| Compound | Symmetry | Theory | Shear modulus G [GPa] | Elastic modulus [GPa] |
|---|---|---|---|---|
| As4 Hf1 Y3 | Cmmm, no. 65 | r²SCAN | 65 | 158 |
| B33 ZrNi | - | r²SCAN | 39 | 107 |